Computed values

DFT (PBEsol) predicts that a neutral germanium-on-silicon antisite ($\mathrm{Ge_{Si}}$) (site 5 of 10) in SnGeSi$_{10}$ in P3m1, No. 156 (48-atom simulation cell, with respect to the elemental phases) has a formation energy of 0.0 eV.